Calculated properties

At the binary-encounter-Bethe (BEB) theory on Hartree-Fock orbitals with an ωB97M-V threshold level, gaseous PH2(NH2) (name: aminophosphine) (remark: this method missed its lab check) shows a maximum total electron-impact ionization cross section of 6.83 Å². At the HSE06 level, an O vacancy with added 2 H near the interface of orthorhombic Hf0.5Zr0.5O2(100) on amorphous SiO2 (5.7 Å into the amorphous SiO2 from interface 1) (remark: one site in one model; this method missed its lab check) shows an isotropic Si-29 hyperfine coupling constant of the atom with the largest spin density, charge state +1 of -826.8 MHz. At the PBEsol on HSE06 geometries level, Hf on Ga's site in zinc-blende GaP in F-43m (charge -1, spin 1, about C3v symmetry, nucleus: Ga with 4 P at 2.34 to 2.37 Å, 3.91 Å from the atom with the most spin, mean of 3 alike) shows a local spin population from Voronoi analysis of 0.022 electrons. At the r2SCAN+rVV10 level, orthorhombic Pca2₁ ZrO2 ((101) film at +2% in-plane biaxial strain, single-domain switching via the tetragonal structure) (remark: this method missed its lab check; real films switch at far lower fields) shows an intrinsic coercive field from the maximum slope of the switching path, forward of 7.6 MV/cm and an Ec (intrinsic, max. path slope, backward) of 7.6 MV/cm. At the LAK on r2SCAN geometries level, a Zn atom (bonded to 4 O; 3.24 Å from the defect) at interstitial H (charge -1; as a hydroxyl; nearest metals Ga at 2.5 Å, Zn at 2.6 Å, Zn at 2.7 Å, Zn at 2.8 Å and Ga at 2.8 Å) in amorphous Ga-Zn oxide (Ga:Zn = 1:2) (remark: such values missed their lab check; a learned potential made the glass; metals trap two of the electrons, and in HSE06 such forms are almost never as stable as charge +1; the sign means little, as η is near 1) shows a ⁶⁷Zn NQCC (C_Q) of -16.6 MHz. According to r2SCAN+rVV10//rev-vdW-DF2, CH3CH2CH2CH* dissociating to CH3CH2CH2C* + H* on Al/Cu-terminated η2-CuAl(001) (b < c < a) (remark: the same calculation in rev-vdW-DF2 missed its lab check) has a barrier height from the adsorbed reactant to the transition state of 1.49 eV. According to DD-RSH-CAM, Au on Li's site in ferroelectric LiTaO3 in R3c (remark: a further charge may be stable) has an upper limit of the stable charge-state range of 4 e and a lowest stable charge state of 0.00 e. According to HSE06 on r2SCAN geometries, cubic SrTiO3 (Pm-3m) with Y on 6.25% of the Sr sites (1.0×10²¹ cm⁻³) (periodic array of neutral dopants, at the undoped r2SCAN lattice, no spin-orbit coupling) (remark: this method missed its lab check; forms that distort the whole host were lower) has a calculated ΔEg on doping (host-like band edges) of 0.070 eV. According to HSE06 ΔSCF on r2SCAN+rVV10 geometries, a surface O atom (bonded to 2 Al, and to Sb of the adsorbate; accepting an H bond from O; level with the adsorbate-free surface's top heavy atom) beside the adsorbed product of the step O-H* + Sb(OEt)3 → O-Sb(OEt)2* + EtOH on hydroxylated α-Al2O3 (0001) facet with bridge-bonded OH at a surface concentration of 15.3/nm² (areal coverage of 0.73 per square nanometer) (remark: its lab check passed, but had no case like this; the product may have lower forms; less sure, as electrons probably drifted into a level that the hole pulls down) has a binding energy Eb of the oxygen 1s level with respect to the vacuum level of the surface without adsorbates (calibrated to one measured line) of 534.38 eV and an O 1s core-level shift with respect to the substrate line of 0.22 eV. According to LAK on r2SCAN geometries, an H atom (neighbours Ga at 1.63 Å (which has 3 O), In at 2.29 Å (4 O), In at 2.31 Å (5 O); nearest O at 2.56 and 2.62 Å) at an O vacancy holding one H (charge 0; as H on metal; the missing O was bonded to 2 In and 1 Ga; nearest metals Ga at 2.0 Å, In at 2.1 Å, In at 2.2 Å, In at 3.2 Å and Zn at 3.3 Å) in amorphous indium gallium zinc oxide with an atomic ratio of In:Ga:Zn = 1:2:1 (remark: not checked against measurements; a learned potential made the glass; it may ionize in a larger cell; this form is never the stable one in HSE06) has an isotropic ¹H HFCC of 35.3 MHz, a smallest-magnitude principal value of the ¹H hyperfine tensor of 27.0 MHz, a principal value of A(¹H) with the second-largest magnitude of 27.3 MHz and a strongest principal hyperfine coupling to the hydrogen-1 nucleus of 51.6 MHz. According to HSE06-D3(BJ)//r2SCAN+rVV10 with a ωB97M-V cluster correction, the etch step (*O)Si(CH3)3 + HF(g) + H2O(g) → *OH + H2O(g) + SiF(CH3)3(g) (HF breaking the last Si-O back bond, with H2O as the proton's relay) on α-cristobalite SiO2(101) with 4.9 single silanols per nm² (1.63 nm² cell) (remark: not checked against measurements) has an E_coads (both molecules before reaction, negative when bound) of -1.39 eV, an overall reaction energy (isolated reactants to isolated products) of -0.04 eV, an energy change on forming the adsorbed products from the separated reactants of -1.19 eV and an energy change on desorption of both gaseous product molecules of 1.15 eV. At the r2SCAN+rVV10 level, the etch step (*As)2(*Br)2InBr → the surface without it + InBr3(g) (InBr3 leaving; once the site has reacted with 3 Br2) on clean In0.5Ga0.5As(110) (1.46 nm² surface cell) (remark: not checked against measurements; the alloy is an ordered stand-in; the products lie above the transition state; the saddle covers only part of the step) shows a forward activation energy of 0.70 eV and an overall barrier including desorption (largest rise from any state to a later one) of 1.53 eV. According to PBEsol on r2SCAN geometries, Fe diffusing interstitially in hafnium diboride in P6/mmm (remark: not checked against measurements; a moment differs between the k-meshes; a structure wasn't relaxed in its final electronic state) has a migration barrier within the (001) plane of 1.32 eV, a barrier to long-range 3D migration of 1.98 eV, an energy of the true interstitial relative to the lowest-energy configuration, in which it occupies a host site of 0.93 eV and a direct interstitial hopping barrier (no intermediate substitutional configuration) of 0.39 eV. At the one-shot HSE06 on r2SCAN+rVV10 orbitals and geometries level, a free-standing (001) slab of tetragonal (P42/nmc) Hf0.5Zr0.5O2 with 2 cation layers (indexed with a = 3.6 Å, b = 3.6 Å, c = 5.2 Å, alternating Hf/Zr layers, coverage of 2 H2O per 26 Å² surface cell on each side) (remark: not checked against measurements; it may have no barrier to the lower form; only metastable) shows an energy with respect to the bulk monoclinic (P21/c) phase and isolated H2O at 0 K of 235.2 meV per cation. According to r2SCAN, an O atom (bonded to 2 In and 2 Ga; 2.55 Å from the defect) at an O vacancy holding one H (charge -1; as H on metal; the missing O was bonded to 2 In and 1 Ga; nearest metals Ga at 1.9 Å, In at 2.1 Å, In at 2.3 Å, In at 3.2 Å and Ga at 3.3 Å) in amorphous In-Ga-O with In:Ga = 2:1 (remark: not checked against measurements; a learned potential made the glass; metals trap two of the electrons, and in HSE06 such forms are almost never as stable as charge +1; without the cell's charged background, about 0.2 eV higher per unit of positive charge; with the core hole its sign may differ) has an O 1s BE shift (initial state only) vs. mean O BE of the defect-free film of 0.06 eV and an O 1s binding energy shift in the initial-state approximation, relative to the same atom without the defect of -0.34 eV. At the LAK on r2SCAN geometries level, an In atom (bonded to 5 O; 3.67 Å from the defect) at interstitial H (charge +1; as a hydroxyl; nearest metals Zn at 2.2 Å, In at 2.5 Å, In at 2.7 Å, Zn at 2.8 Å and Zn at 2.9 Å) in amorphous In-Zn-O with In:Zn = 1:2 (remark: such values missed their lab check, which had only other elements; a learned potential made the glass) shows a ¹¹⁵In nuclear quadrupole coupling constant (C_Q) of -168 MHz.